crystal & symmetry & case & functional & remark & isotropic ¹⁷⁷Hf hyperfine coupling a [MHz] & axial ¹⁷⁷Hf hyperfine coupling b (A∥ = a + 2b) [MHz] \\
\hline
ordered Hf0.5Zr0.5O2 & Pc & nearest-neighbor N(O)–Sr(Hf) pair, polar orthorhombic phase, Hf and Zr in alternate (001) planes, charge 0, spin 1/2, on the O site with 2 Hf and 1 Zr at a mean 2.11 Å, about C1 symmetry, nucleus: Hf with 7 O at 2.03 to 2.37 Å, 3.0 Å from the atom with the most spin & DFT-HSE06 & the isotropic part lacks core polarization & 10.1 & 1.59 \\
m-HfO2 & - & hafnium-site vanadium, charge +2, spin 1/2, about C1 symmetry, nucleus: Hf with 7 O at 2.02 to 2.25 Å, 2.2 Å from the atom with the most spin & r²SCAN on HSE06 geometries & hardly checked against measurements for such a metal; a lower, rearranged state exists; the isotropic part lacks core polarization & -13.1 & -0.70 \\